{"compound": "bare TiN(100)", "system": "reaction SiH2I2 → SiH2I* + I* at a full inhibitor layer of aniline (bound by aniline → C6H6N* + ½ H2; 4.5 per nm²), 1.78 nm² cell", "method": "r²SCAN+rVV10", "remark": "not checked against measurements; the top may be a constrained point on the way into the layer", "transition-state level, with the zero of energy at the separated reactants [eV]": 0.81}
{"compound": "the transition state of the gas-phase ligand exchange MoF6 + Al(N(CH3)2)3 → Mo(N(CH3)2)F5 + Al(N(CH3)2)2F", "system": "singlet path, step 1 of 2", "method": "ωB97X-D3(BJ)", "distance between the Mo and F atoms whose bond is broken in the reaction [angstrom]": 1.87, "Mo–F Mayer BO (bond cleaved in the reaction)": 0.73, "distance between the Al and N atoms whose bond is broken in the reaction [angstrom]": 1.80, "Al–N Mayer BO (bond cleaved in the reaction)": 0.99, "Mo-N bond distance (bond that forms during the reaction) [angstrom]": 3.42, "Mayer bond order of the Mo–N bond formed in the reaction": 0.14}
{"compound": "Ge-terminated Si(001)-(2×1), clean apart from the reaction site, with Ge as the top atomic layer", "system": "reaction BH* → B* + H* (decomposition of an adsorbed fragment; the group's H moves to a surface Ge atom that is three or more bonds from its site) bridging neighbouring atoms of two dimers in one row (Ge and Ge), 2.36 nm² surface cell", "method": "r²SCAN+rVV10", "remark": "a state with two lone dangling bonds may have a lower, spin-polarized form; its electronic state is in doubt; the reference surface relaxed to a lower form; the surface rearranged as it relaxed", "d_H-Ge (new bond, final state) [angstrom]": 1.53}
{"compound": "elementary step MoOI* + * → MoO* + I* on Mo(110)", "method": "harmonic transition-state theory on r²SCAN+rVV10//rev-vdW-DF2", "remark": "the same calculation in rev-vdW-DF2 missed its lab check on barriers", "log10(kf/s⁻¹) at 200 °C": 8.8, "log10(kf/s⁻¹) at 300 °C": 9.5, "log10(kf/s⁻¹) at 400 °C": 9.9, "log₁₀(k_−1/s⁻¹), reverse step, per site with θ = 1 for each reacting adsorbate, T = 300 °C": 11.6}
{"compound": "two-atom system of uncharged Zn and Se in free space", "system": "lowest-energy state found, with respect to the isolated atoms", "method": "scalar-relativistic PBE0", "remark": "not checked against measurements", "pair interaction energy at an interatomic distance of 1.2 Å [eV]": 39.48, "pair interaction energy at an interatomic distance of 1.3 Å [eV]": 24.61, "pair interaction energy at an interatomic distance of 1.4 Å [eV]": 15.03, "pair interaction energy at an interatomic distance of 1.5 Å [eV]": 8.787, "pair interaction energy at an interatomic distance of 1.6 Å [eV]": 4.725, "pair interaction energy at an interatomic distance of 1.8 Å [eV]": 0.505}
{"compound": "aqueous [Ru(CH3N5)2(OH)2(H2O)2]⁺", "system": "octahedral, doublet, ligand bound by 2 ring N, protonated at ring N ×2; ligand, in any protonation state: 5-aminotetrazolate", "method": "B3LYP-D4/C-PCM with no outer waters", "largest harmonic wavenumber [cm-1]": 3786}
{"compound": "the reaction CH2CHC* → CH2* + CHC* on Co/Si-terminated CoSi(100)", "method": "harmonic transition-state theory on optB88-vdW//rev-vdW-DF2", "remark": "the same calculation in rev-vdW-DF2 missed its lab check on barriers", "log10(kf/s⁻¹) at 200 °C": -2.4, "log10(kf/s⁻¹) at 300 °C": 0.3, "log10(kf/s⁻¹) at 400 °C": 2.2, "log₁₀(k_−1/s⁻¹), reverse step, per site with θ = 1 for each reacting adsorbate, T = 300 °C": 6.0}
{"compound": "Al at the Σ7 (321)[-111] symmetric tilt grain boundary in fcc Rh", "system": "substituting for Rh 2.4 Å from the boundary plane, one solute atom per 0.81 nm²", "method": "DFT-r2SCAN", "remark": "this method missed its lab check", "dopant or impurity segregation energy, bulk Rh substitutional site as zero (negative if trapped) [eV]": 0.05}
{"compound": "HN(CH3)2 adsorbed on Si-terminated tetragonal MoSi2(112) precovered with 2.4 N(CH3)2 per nm²", "system": "surface cell area 1.24 nm²", "method": "optB88-vdW//rev-vdW-DF2", "remark": "the same calculation in rev-vdW-DF2 missed its lab check on clean surfaces", "E_ads (negative if bound) [eV]": -1.36, "change in adsorbate binding energy from the clean surface (positive = weakened, negative = strengthened) [eV]": 0.06}
{"compound": "dissociative electron attachment to gas-phase FeCl₂ yielding Cl⁻ and FeCl", "method": "PBE0-D3(BJ)//ωB97X-D3(BJ)", "remark": "not checked against measurements; a ground state's spin is unsure", "thermochemical threshold Eth(0 K) [eV]": 1.12}
{"compound": "4H-carborundum", "space_group": "No. 186", "system": "interstitial nitrogen (Nᵢ), 4H polytype, charge 0, spin 1/2, about Cs symmetry, nucleus: Si with 4 C at 1.85 to 1.89 Å, 4.4 Å from the atom with the most spin, mean of 2 alike", "method": "DFT-HSE06", "remark": "the isotropic part lacks core polarization", "²⁹Si principal hyperfine coupling constant (smallest in magnitude) [MHz]": -11.5, "middle principal silicon-29 HFC value by magnitude [MHz]": -11.5, "largest-magnitude principal component of A(²⁹Si) [MHz]": -15.6}
{"compound": "amorphous InGaZnO4 (cooled at 270 K/ps)", "system": "O atom (bonded to 1 In, 1 Ga and 1 Zn at 1.92 to 2.07 Å), defect-free, quenched sample 7", "method": "HSE06 on r²SCAN geometries", "remark": "such values missed their lab check; a learned potential made the glass; the sign means little, as η is near 1", "¹⁷O quadrupole coupling constant (C_Q) [MHz]": -5.90}